Compound & System & Theory & Shortest Ge-Ru distance from the solute [Å] & Bader charge of the Ge solute [e] & Voronoi volume of the Ge solute [Å³] \\
\hline
Ge at the (10-12)[1-210] symmetric tilt grain boundary of hcp Ru & ground-state solute position, one solute per 0.69 nm² of boundary & r²SCAN & 2.54 & 0.21 & 13.0 \\